SiO2 on Si0.75Ge0.25(001) pseudomorphic to Si, Si dangling bond (backed by two Si and one Ge, a model of the Pb1 centre) with As in place of the Si near the interface, 1.0 Å deep in Si0.75Ge0.25, measured from interface 1
functional: r²SCAN
remark: one site in one model; not checked against measurements
passivation reaction energy (negative if exothermic) exchanging atoms with grey As and Si (Fermi level at mid-gap of Si0.75Ge0.25): -1.35 eV